Crystal & System & Theory & Remark & Result \\
\hline
the reaction N(CH3)3* + O* → CH3N(CH2)CH3* + OH* on Ru(0001) & - & RPBE//rev-vdW-DF2 & not checked against measurements & reaction energy (each species adsorbed separately) 0.52 eV \\
pristine Mo(110) & reaction Hf(NEtMe)4 → Hf(NEtMe)3* + NEtMe* (Hf(NEtMe)4 = tetrakis(ethylmethylamido)hafnium), cell footprint 1.12 nm² & optB88-vdW//r2SCAN+rVV10 & not checked against measurements & reaction energy (from the separated reactants to the adsorbed products, with the surface annealed) -3.14 eV \\
hydroxylated α-cristobalite SiO2(101) with 4.9 single silanols per nm² & reaction O-Ru(C5H5)* + HCOOH → O-Ru(O2CH)* + CpH (co-reactant's ligand exchange; following O-H* + RuCp2 → O-Ru(C5H5)* + CpH; the grafted Ru is bonded to one O and one OH of the surface), cell cross-section 1.63 nm² parallel to the surface & HSE06-D3(BJ)//r2SCAN+rVV10 & not checked against measurements; other bonds change too & reaction energy (from the separated reactants to the separated products) 1.64 eV \\